Computed values

With r²SCAN+rVV10, we obtain for a-SiMgOxNy (Si:Mg = 56:44, O:N = 79:21) (remark: a learned potential made the glass; this method failed its lab check; its conductivities tend to be low) a thermal conductivity at 100 K from Allen-Feldman theory of 0.512 W/(m·K), a thermal conductivity at 150 K from Allen-Feldman theory of 0.761 W/(m·K), a thermal conductivity at 200 K from Allen-Feldman theory of 0.934 W/(m·K), a thermal conductivity at 250 K from Allen-Feldman theory of 1.06 W/(m·K), a thermal conductivity at 400 K from Allen-Feldman theory of 1.26 W/(m·K) and a thermal conductivity at 500 K from Allen-Feldman theory of 1.32 W/(m·K).

With r²SCAN+rVV10, we obtain for a-Ti0.8Zr0.2O2 (remark: a learned potential made the glass; this method failed its lab check; its conductivities tend to be low) a thermal conductivity at 100 K from Allen-Feldman theory of 0.511 W/(m·K), a thermal conductivity at 150 K from Allen-Feldman theory of 0.756 W/(m·K), a thermal conductivity at 200 K from Allen-Feldman theory of 0.938 W/(m·K), a thermal conductivity at 250 K from Allen-Feldman theory of 1.07 W/(m·K), a thermal conductivity at 400 K from Allen-Feldman theory of 1.28 W/(m·K) and a thermal conductivity at 500 K from Allen-Feldman theory of 1.34 W/(m·K).

With r²SCAN+rVV10, we obtain for a-Ge0.1Te0.77Se0.13 (remark: a learned potential made the glass; this method failed its lab check; its conductivities tend to be low) a thermal conductivity at 600 K from Allen-Feldman theory of 0.127 W/(m·K).

Calculations on a-Al0.69Si0.26B0.05O1.63 with r²SCAN+rVV10 (remark: a learned potential made the glass; this method failed its lab check; its conductivities tend to be low) yield a thermal conductivity at 100 K from Allen-Feldman theory of 0.479 W/(m·K), a thermal conductivity at 150 K from Allen-Feldman theory of 0.732 W/(m·K), a thermal conductivity at 200 K from Allen-Feldman theory of 0.922 W/(m·K), a thermal conductivity at 250 K from Allen-Feldman theory of 1.06 W/(m·K), a thermal conductivity at 400 K from Allen-Feldman theory of 1.30 W/(m·K) and a thermal conductivity at 500 K from Allen-Feldman theory of 1.38 W/(m·K).

With r²SCAN+rVV10, we obtain for a-Ge0.42Se0.23S0.35 (remark: a learned potential made the glass; this method failed its lab check; its conductivities tend to be low) a thermal conductivity at 100 K from Allen-Feldman theory of 0.169 W/(m·K), a thermal conductivity at 150 K from Allen-Feldman theory of 0.185 W/(m·K), a thermal conductivity at 200 K from Allen-Feldman theory of 0.193 W/(m·K), a thermal conductivity at 250 K from Allen-Feldman theory of 0.197 W/(m·K), a thermal conductivity at 400 K from Allen-Feldman theory of 0.202 W/(m·K) and a thermal conductivity at 500 K from Allen-Feldman theory of 0.203 W/(m·K).

Calculations on a-Y0.41Si0.22Lu0.21Hf0.16O1.69 with r²SCAN+rVV10 (remark: a learned potential made the glass; this method failed its lab check; its conductivities tend to be low) yield a thermal conductivity at 100 K from Allen-Feldman theory of 0.374 W/(m·K), a thermal conductivity at 150 K from Allen-Feldman theory of 0.502 W/(m·K), a thermal conductivity at 200 K from Allen-Feldman theory of 0.591 W/(m·K), a thermal conductivity at 250 K from Allen-Feldman theory of 0.654 W/(m·K), a thermal conductivity at 400 K from Allen-Feldman theory of 0.751 W/(m·K) and a thermal conductivity at 500 K from Allen-Feldman theory of 0.781 W/(m·K).

With r²SCAN+rVV10, we obtain for a-La0.52Al0.48O1.5 (remark: a learned potential made the glass; this method failed its lab check; its conductivities tend to be low) a thermal conductivity at 100 K from Allen-Feldman theory of 0.395 W/(m·K), a thermal conductivity at 150 K from Allen-Feldman theory of 0.546 W/(m·K), a thermal conductivity at 200 K from Allen-Feldman theory of 0.652 W/(m·K), a thermal conductivity at 250 K from Allen-Feldman theory of 0.726 W/(m·K), a thermal conductivity at 400 K from Allen-Feldman theory of 0.842 W/(m·K) and a thermal conductivity at 500 K from Allen-Feldman theory of 0.878 W/(m·K).

With r²SCAN+rVV10, we obtain for a-Zr0.9Al0.1O1.95 (remark: a learned potential made the glass; this method failed its lab check; its conductivities tend to be low) a thermal conductivity at 100 K from Allen-Feldman theory of 0.490 W/(m·K), a thermal conductivity at 150 K from Allen-Feldman theory of 0.704 W/(m·K), a thermal conductivity at 200 K from Allen-Feldman theory of 0.857 W/(m·K), a thermal conductivity at 250 K from Allen-Feldman theory of 0.965 W/(m·K), a thermal conductivity at 400 K from Allen-Feldman theory of 1.13 W/(m·K) and a thermal conductivity at 500 K from Allen-Feldman theory of 1.18 W/(m·K).

With r²SCAN+rVV10, we obtain for amorphous Ge22Te78 (remark: a learned potential made the glass; this method failed its lab check; its conductivities tend to be low) a thermal conductivity at 600 K from Allen-Feldman theory of 0.129 W/(m·K).

With r²SCAN+rVV10, we obtain for a-Sn0.58Ga0.22Al0.2O1.79 (remark: a learned potential made the glass; this method failed its lab check; its conductivities tend to be low) a thermal conductivity at 100 K from Allen-Feldman theory of 0.426 W/(m·K), a thermal conductivity at 150 K from Allen-Feldman theory of 0.588 W/(m·K), a thermal conductivity at 200 K from Allen-Feldman theory of 0.704 W/(m·K), a thermal conductivity at 250 K from Allen-Feldman theory of 0.788 W/(m·K), a thermal conductivity at 400 K from Allen-Feldman theory of 0.923 W/(m·K) and a thermal conductivity at 500 K from Allen-Feldman theory of 0.965 W/(m·K).

With r²SCAN+rVV10, we obtain for a-Ga0.15Ge0.25Se0.6 (remark: a learned potential made the glass; this method failed its lab check; its conductivities tend to be low) a thermal conductivity at 100 K from Allen-Feldman theory of 0.165 W/(m·K), a thermal conductivity at 150 K from Allen-Feldman theory of 0.179 W/(m·K), a thermal conductivity at 200 K from Allen-Feldman theory of 0.186 W/(m·K), a thermal conductivity at 250 K from Allen-Feldman theory of 0.189 W/(m·K), a thermal conductivity at 400 K from Allen-Feldman theory of 0.193 W/(m·K) and a thermal conductivity at 500 K from Allen-Feldman theory of 0.194 W/(m·K).

Calculations on amorphous B52C48 at 2.981 g/cm³ with r²SCAN+rVV10 (remark: a learned potential made the glass; the glass is under strong stress; this method failed its lab check; its conductivities tend to be low) yield a thermal conductivity at 600 K from Allen-Feldman theory of 3.00 W/(m·K).

Calculations on a-Hf0.32Te0.68O2 with r²SCAN+rVV10 (remark: a learned potential made the glass; this method failed its lab check; its conductivities tend to be low) yield a thermal conductivity at 600 K from Allen-Feldman theory of 0.589 W/(m·K).

With r²SCAN+rVV10, we obtain for a-Si0.11C0.69N0.13O0.07 (density 3.003 g/cm³) (remark: a learned potential made the glass; the glass is under strong stress; the alloy has partly unmixed; this method failed its lab check; its conductivities tend to be low) a thermal conductivity at 600 K from Allen-Feldman theory of 2.41 W/(m·K).

Calculations on a-Ge–Se–S (30 at.% Ge, 30 at.% Se and 40 at.% S) with r²SCAN+rVV10 (remark: a learned potential made the glass; this method failed its lab check; its conductivities tend to be low) yield a thermal conductivity at 100 K from Allen-Feldman theory of 0.139 W/(m·K), a thermal conductivity at 150 K from Allen-Feldman theory of 0.152 W/(m·K), a thermal conductivity at 200 K from Allen-Feldman theory of 0.159 W/(m·K), a thermal conductivity at 250 K from Allen-Feldman theory of 0.163 W/(m·K), a thermal conductivity at 400 K from Allen-Feldman theory of 0.168 W/(m·K) and a thermal conductivity at 500 K from Allen-Feldman theory of 0.169 W/(m·K).

Calculations on a-Ge0.14Te0.34Se0.3S0.22 with r²SCAN+rVV10 (remark: a learned potential made the glass; this method failed its lab check; its conductivities tend to be low) yield a thermal conductivity at 600 K from Allen-Feldman theory of 0.129 W/(m·K).

With r²SCAN+rVV10, we obtain for a-Zn0.48Mg0.3In0.12Ga0.1O1.11 (remark: a learned potential made the glass; this method failed its lab check; its conductivities tend to be low) a thermal conductivity at 600 K from Allen-Feldman theory of 0.927 W/(m·K).

With r²SCAN+rVV10, we obtain for a-Ge0.29Sb0.19Te0.23Se0.29 (remark: a learned potential made the glass; this method failed its lab check; its conductivities tend to be low) a thermal conductivity at 100 K from Allen-Feldman theory of 0.146 W/(m·K), a thermal conductivity at 150 K from Allen-Feldman theory of 0.153 W/(m·K), a thermal conductivity at 200 K from Allen-Feldman theory of 0.156 W/(m·K), a thermal conductivity at 250 K from Allen-Feldman theory of 0.157 W/(m·K), a thermal conductivity at 400 K from Allen-Feldman theory of 0.159 W/(m·K) and a thermal conductivity at 500 K from Allen-Feldman theory of 0.159 W/(m·K).

Calculations on amorphous Si81Al12Zr7 oxynitride with 66% N with r²SCAN+rVV10 (remark: a learned potential made the glass; this method failed its lab check; its conductivities tend to be low) yield a thermal conductivity at 100 K from Allen-Feldman theory of 0.437 W/(m·K), a thermal conductivity at 150 K from Allen-Feldman theory of 0.694 W/(m·K), a thermal conductivity at 200 K from Allen-Feldman theory of 0.893 W/(m·K), a thermal conductivity at 250 K from Allen-Feldman theory of 1.04 W/(m·K), a thermal conductivity at 400 K from Allen-Feldman theory of 1.31 W/(m·K) and a thermal conductivity at 500 K from Allen-Feldman theory of 1.40 W/(m·K).

Calculations on amorphous Ti63Nb24La13 oxide with r²SCAN+rVV10 (remark: a learned potential made the glass; this method failed its lab check; its conductivities tend to be low) yield a thermal conductivity at 100 K from Allen-Feldman theory of 0.449 W/(m·K), a thermal conductivity at 150 K from Allen-Feldman theory of 0.641 W/(m·K), a thermal conductivity at 200 K from Allen-Feldman theory of 0.781 W/(m·K), a thermal conductivity at 250 K from Allen-Feldman theory of 0.882 W/(m·K), a thermal conductivity at 400 K from Allen-Feldman theory of 1.05 W/(m·K) and a thermal conductivity at 500 K from Allen-Feldman theory of 1.10 W/(m·K).

With r²SCAN+rVV10, we obtain for a-SiOxNy (O:N = 17:83) (remark: a learned potential made the glass; this method failed its lab check; its conductivities tend to be low) a thermal conductivity at 600 K from Allen-Feldman theory of 1.72 W/(m·K).

With r²SCAN+rVV10, we obtain for a-Ge0.29Si0.32Se0.39 (remark: a learned potential made the glass; this method failed its lab check; its conductivities tend to be low) a thermal conductivity at 600 K from Allen-Feldman theory of 0.235 W/(m·K).

With r²SCAN+rVV10, we obtain for a-Ge0.09Sb0.15Te0.56S0.2 (remark: a learned potential made the glass; this method failed its lab check; its conductivities tend to be low) a thermal conductivity at 600 K from Allen-Feldman theory of 0.134 W/(m·K).

With r²SCAN+rVV10, we obtain for a-B–C–H (12 at.% B, 79 at.% C and 9 at.% H, density 2.801 g/cm³) (remark: a learned potential made the glass; the glass is under strong stress; this method failed its lab check; its conductivities tend to be low) a thermal conductivity at 100 K from Allen-Feldman theory of 0.453 W/(m·K), a thermal conductivity at 150 K from Allen-Feldman theory of 0.870 W/(m·K), a thermal conductivity at 200 K from Allen-Feldman theory of 1.30 W/(m·K), a thermal conductivity at 250 K from Allen-Feldman theory of 1.69 W/(m·K), a thermal conductivity at 400 K from Allen-Feldman theory of 2.53 W/(m·K) and a thermal conductivity at 500 K from Allen-Feldman theory of 2.87 W/(m·K).

With r²SCAN+rVV10, we obtain for a-As0.13Te0.56S0.31 (remark: a learned potential made the glass; this method failed its lab check; its conductivities tend to be low) a thermal conductivity at 600 K from Allen-Feldman theory of 0.141 W/(m·K).

Calculations on a-Ge0.15As0.1Te0.46Se0.29 with r²SCAN+rVV10 (remark: a learned potential made the glass; this method failed its lab check; its conductivities tend to be low) yield a thermal conductivity at 100 K from Allen-Feldman theory of 0.117 W/(m·K), a thermal conductivity at 150 K from Allen-Feldman theory of 0.121 W/(m·K), a thermal conductivity at 200 K from Allen-Feldman theory of 0.123 W/(m·K), a thermal conductivity at 250 K from Allen-Feldman theory of 0.124 W/(m·K), a thermal conductivity at 400 K from Allen-Feldman theory of 0.125 W/(m·K) and a thermal conductivity at 500 K from Allen-Feldman theory of 0.125 W/(m·K).

With r²SCAN+rVV10, we obtain for amorphous Zr50Te50 oxide (remark: a learned potential made the glass; this method failed its lab check; its conductivities tend to be low) a thermal conductivity at 100 K from Allen-Feldman theory of 0.338 W/(m·K), a thermal conductivity at 150 K from Allen-Feldman theory of 0.459 W/(m·K), a thermal conductivity at 200 K from Allen-Feldman theory of 0.547 W/(m·K), a thermal conductivity at 250 K from Allen-Feldman theory of 0.610 W/(m·K), a thermal conductivity at 400 K from Allen-Feldman theory of 0.712 W/(m·K) and a thermal conductivity at 500 K from Allen-Feldman theory of 0.744 W/(m·K).

With r²SCAN+rVV10, we obtain for a-In0.92W0.08O1.62 (remark: a learned potential made the glass; this method failed its lab check; its conductivities tend to be low) a thermal conductivity at 600 K from Allen-Feldman theory of 0.880 W/(m·K).

With r²SCAN+rVV10, we obtain for a-AlSiOxNy (Al:Si = 51:49, O:N = 78:22) (remark: a learned potential made the glass; this method failed its lab check; its conductivities tend to be low) a thermal conductivity at 600 K from Allen-Feldman theory of 1.47 W/(m·K).

Calculations on a-Na0.34Al0.31Si0.2Mg0.15O1.185 with r²SCAN+rVV10 (remark: a learned potential made the glass; this method failed its lab check; its conductivities tend to be low) yield a thermal conductivity at 600 K from Allen-Feldman theory of 1.08 W/(m·K).

Calculations on a-Ti0.85W0.08Zr0.07O2.08 with r²SCAN+rVV10 (remark: a learned potential made the glass; this method failed its lab check; its conductivities tend to be low) yield a thermal conductivity at 600 K from Allen-Feldman theory of 1.31 W/(m·K).

Calculations on a-Ge0.06Sb0.37Te0.57 with r²SCAN+rVV10 (remark: a learned potential made the glass; this method failed its lab check; its conductivities tend to be low) yield a thermal conductivity at 600 K from Allen-Feldman theory of 0.160 W/(m·K).